Calculated properties

1. ThIrAl (space group P-62m): r2SCAN meta-GGA Im ε_inter at ħω = 0.5 eV 78, Im ε_inter at ħω = 0.75 eV 52, Im ε_inter at ħω = 1 eV 35, Im ε_inter at ħω = 1.25 eV 31, Im ε_inter at ħω = 1.5 eV 24, Im ε_inter at ħω = 2 eV 20